Ni2KO4 in No. 11 by r2SCAN+rVV10 => formation energy -1.3 eV/atom
normal spinel magnesium aluminate by HSE06 hybrid DFT => formation energy -3.1 eV/atom [measured: formation enthalpy = -2299.9 kJ/mol (spinel)]
potassium bisulfate in No. 19 by r2SCAN meta-GGA => formation energy -1.6 eV/atom [measured: KHSO4 (Pbca): formation enthalpy = -1158 kJ/mol, or -1.715 eV/atom (298.15 K)]
Zn2Mn3 in No. 123 by r2SCAN meta-GGA => formation energy -0.1 eV/atom